Simulation summary

perovskite SrTiO3 with 2 substitutional Sc_Ti and 1 V_O in 4 formula units, lowest arrangement found, stress-free, space group Cm by HSE06 on r²SCAN+rVV10 geometries (remark: not checked against measurements) -> theoretical band-gap energy 4.62 eV
P42/nmc-phase ZrO2 whose cation sites are 12.5% Cr and whose O sites are 3.12% vacant, the vacancies compensating the dopant, stress-free, one quasi-random Zr28Cr4O62 cell by HSE06 on r²SCAN+rVV10 geometries (remark: not checked against measurements; the tetragonal cell is distorted, and is tetragonal only on average) -> theoretical band-gap energy (counting any defect levels) 3.33 eV
polar orthorhombic (Pca21) ZrO2 with Ce on 6.25% of the cation sites, (001) film at -1% biaxial strain, one quasi-random Zr30Ce2O64 cell, uniform polarization reversal with oxygen crossing the cation planes, through Pbcm by HSE06 on r²SCAN+rVV10 geometries -> theoretical band-gap energy (at the transition state) 4.03 eV
vacancy-compensated Sm-doped ZrO2 (monoclinic, P21/c) with 12.5% Sm on cation sites and 3.12% vacancies on O sites, stress-free, one quasi-random Zr28Sm4O62 cell by DFT-r2SCAN (remark: not checked against measurements; 4f levels left out) -> theoretical band-gap energy (counting any defect levels) 4.05 eV
wurtzite-structure GaN with 8.33% of its cation sites occupied by B, (0001) film at -3% biaxial strain, one quasi-random Ga44B4N48 cell, lowest unconstrained path found for polarization reversal in 48 formula units by HSE06 on r²SCAN+rVV10 geometries -> theoretical band-gap energy (at the transition state) 3.37 eV
anatase TiO2 supercell of 8 formula units with 2 In substituting for Ti and 2 Cl for O, lowest arrangement found, stress-free, space group Cm by HSE06 on r²SCAN+rVV10 geometries (remark: not checked against measurements; the anatase cell is probably only metastable) -> theoretical band-gap energy 4.47 eV
Ca-doped polar orthorhombic HfO2 (Pca2₁) with Ca on 6.25% of cation sites and charge-compensating vacancies on 3.12% of O sites, (001) film at 0% biaxial strain, one quasi-random Hf30Ca2O62 cell by HSE06 on r²SCAN+rVV10 geometries (remark: not checked against measurements) -> theoretical band-gap energy (counting any defect levels) 5.15 eV
wurtzite AlN with Cr on 41.7% of the cation sites, stress-free, one quasi-random Al28Cr20N48 cell, uniform polarization reversal through the layered hexagonal structure by HSE06 on r²SCAN+rVV10 geometries (remark: a structure wasn't relaxed in its final electronic state; an electronic state is unsure; a structure has almost no gap, so the k-mesh may be too coarse) -> theoretical band-gap energy (at the transition state) 0.60 eV
HfO2 (Pca2₁), clamped to the polar phase's (001) plane at +2% biaxial strain, in its own lowest orientation by HSE06 on r²SCAN+rVV10 geometries (remark: not checked against measurements) -> theoretical band-gap energy 6.11 eV
orthorhombic HfO2 (Pbcn, nonpolar) doped with 12.5 cation% Nb and 6.25 anion% N, stress-free, one quasi-random Hf28Nb4O60N4 cell by HSE06 on r²SCAN+rVV10 geometries (remark: not checked against measurements) -> theoretical band-gap energy (counting any defect levels) 4.44 eV
tetragonal ZrO2:Ti (P42/nmc, Ti at 12.5% of cations), clamped to the polar phase's (001) plane at -2% biaxial strain, in its own lowest orientation, one quasi-random Zr28Ti4O64 cell by DFT-PBEsol (remark: not checked against measurements) -> theoretical band-gap energy (counting any defect levels) 3.12 eV
CaTiO3 perovskite, (110) film at -2% biaxial strain, space group Pnma by DFT (LDA) (remark: not checked against measurements) -> theoretical band-gap energy 2.41 eV